Simulation summary

DFT-PBE gives a nanosheet of Hf3ZrSe8 (hafnium zirconium selenide) a valence band maximum below the vacuum level of 5.59 eV.
DFT-HSE06 gives a nanosheet of TiPtS2Se2 a valence band maximum below the vacuum level of 5.66 eV.
HSE06@PBE gives a nanosheet of WMoS4 (tungsten molybdenum sulfide) a valence band maximum below the vacuum level of 6.02 eV.
DFT-PBEsol gives a sheet of P a valence band maximum below the vacuum level of 4.93 eV.
HSE06@PBE gives a nanosheet of WMo3O12 (tungsten molybdenum oxide) (remark: doubtful) a valence band maximum below the vacuum level of 9.67 eV.
BLYP gives a nanosheet of W2MoS3Se3 (uniaxial strain εyy = +2.4%, y in-plane and ⊥ shortest lattice vector) (remark: doubtful) a valence band maximum below the vacuum level of 5.14 eV.
DFT-PBEsol gives a nanosheet of BiSbSe3 a valence band maximum below the vacuum level of 5.62 eV.
DFT-HSE06 gives a sheet of InGaSSe (+3% biaxial strain in its plane) (remark: doubtful) a valence band maximum below the vacuum level of 6.56 eV.
DFT-r2SCAN predicts that a nanosheet of Pt2SSe3 (isotropic in-plane strain of +2.4%) (remark: doubtful) has a valence band maximum below the vacuum level of 6.22 eV.
PBEsol+D3(BJ) gives a sheet of BSb a valence band maximum below the vacuum level of 4.56 eV.
r2SCAN+D3(BJ) predicts that a sheet of BiGaTe3 (remark: doubtful) has a valence band maximum below the vacuum level of 5.12 eV.
DFT (LDA) predicts that a nanosheet of tin monosulfide (SnS) (εxx = +3.2%, other strain components zero, x ∥ shortest lattice vector) (remark: doubtful: the k-points may have missed a band edge, or a crossing of bands) has a valence band maximum below the vacuum level of 4.94 eV.
DFT-PBEsol gives a nanosheet of lead chloride (PbCl2) a valence band maximum below the vacuum level of 7.21 eV.
DFT-PBEsol gives a nanosheet of W2SeTe3 (isotropic in-plane strain of +0.75%) (remark: doubtful) a valence band maximum below the vacuum level of 4.56 eV.
AM05 predicts that a sheet of PtPdSe2S2 has a valence band maximum below the vacuum level of 5.16 eV.
PBE0@PBE predicts that a nanosheet of zirconium disulfide (ZrS2) has a valence band maximum below the vacuum level of 7.26 eV.
DFT-PBEsol gives a sheet of WSSe (+1.5% uniaxial strain along a shortest lattice vector, other dimensions held) (remark: doubtful) a valence band maximum below the vacuum level of 5.15 eV.
DFT-PBEsol predicts that a sheet of PbBi2Se4 (+3% uniaxial strain in its plane, at right angles to a shortest lattice vector) has a valence band maximum below the vacuum level of 5.88 eV.
PBEsol+D3(BJ) predicts that a nanosheet of CaSn3O4 (calcium tin oxide) (isotropic in-plane strain of +2%) (remark: doubtful) has a valence band maximum below the vacuum level of 4.88 eV.
HSE06@PBE predicts that a nanosheet of HfSeO (isotropic in-plane strain of +2%) (remark: doubtful) has a valence band maximum below the vacuum level of 4.07 eV.
DFT-HSE06 predicts that a nanosheet of W2S3Se (isotropic in-plane strain of +0.75%) (remark: doubtful) has a valence band maximum below the vacuum level of 5.74 eV.
DFT-PBEsol gives a nanosheet of Sc2SeTe2 a valence band maximum below the vacuum level of 5.13 eV.
WC predicts that a sheet of WS2 (+1.5% uniaxial strain along a shortest lattice vector) has a valence band maximum below the vacuum level of 5.77 eV.
MS2 gives a sheet of Mo2Se3S (remark: doubtful) a valence band maximum below the vacuum level of 5.79 eV.
PBE+D3(BJ) gives a nanosheet of In2SeS (remark: doubtful) a valence band maximum below the vacuum level of 6.29 eV.
DFT-PBEsol predicts that a sheet of BiBr3 has a valence band maximum below the vacuum level of 7.18 eV.
TPSS predicts that a nanosheet of WMo2S6 (tungsten molybdenum sulfide) (isotropic in-plane strain of +1.2%) has a valence band maximum below the vacuum level of 5.83 eV.
DFT-r2SCAN predicts that a nanosheet of Cr2F3Cl3 (remark: doubtful) has a valence band maximum below the vacuum level of 7.07 eV.
DFT-HSE06 gives a sheet of GeBi2Se2Te2 (remark: doubtful: the step to a band edge, which was taken from another method's bands, may not hold here) a valence band maximum below the vacuum level of 5.14 eV.
DFT-PBE gives a nanosheet of Cu2MnBr6 (copper manganese bromide) (fixed Cu2ReBr6 cell) a valence band maximum below the vacuum level of 6.06 eV.
PBE+rVV10L predicts that a nanosheet of WMoTe4 (tungsten molybdenum telluride) (isotropic in-plane strain of +1.2%) has a valence band maximum below the vacuum level of 4.88 eV.
DFT-r2SCAN gives a nanosheet of H2ZnO2 (isotropic in-plane strain of +0.5%) a valence band maximum below the vacuum level of 4.12 eV.